First-principles data

Formula; Space group; System; Theory; Mean atomic volume [A^3/atom]
SnCdO2Br2; No. 99; -; rev-vdW-DF2; 19.6
ordered Al0.5Ga0.5N; No. 156; -; MACE-MPA-0+D3(BJ) (machine-learned potential); 10.9
ordered GaPSe1.5Te1.5; No. 10; -; rVV10; 24.9
ordered ScTa0.5Nb0.5O4; No. 30; at 4 GPa; PBEsol; 11.2